ordered PbZr0.5Ti0.5O3 in R3m, Fe_i defect, in the growth that favours it most, with chemical potentials relative to the elements of -0.53 eV for Fe by r2SCAN with HSE06 band edges (remark: a lower state may be missing; the defect may not keep this charge in a larger cell; not checked against measurements) => defect formation energy at the valence band maximum (q = +6) -5.92 eV
ordered Mg0.75Cd0.25Te in P-43m, In_Mg defect, an ordered alloy, in the growth that favours it most, with chemical potentials relative to the elements of -0.35 eV for In and -1.53 eV for Mg by r2SCAN+rVV10 with HSE06 band edges (remark: not checked against measurements) => defect formation energy at the valence band maximum (q = +1) -1.25 eV, defect formation energy at the valence band maximum (q = -1) 3.26 eV